Calculations on a neutral missing Al atom in TaIrCoAl in P4mm, no. 99 (32-atom supercell) with r2SCAN+rVV10 yield a mean density of states in a window of roughly ±0.4 eV centred on E_F of 0.662 states/eV per atom.